First-principles data

Zn2SSe [Pmc21] by r2SCAN → formation enthalpy -0.9 eV per atom
Co2Al5 [P63/mmc] by optB86b-vdW (remark: doubtful: it includes the strain energy of another functional's geometry) → formation enthalpy -0.5 eV per atom; vs observed: formation enthalpy = -70 kcal/mol (hexagonal)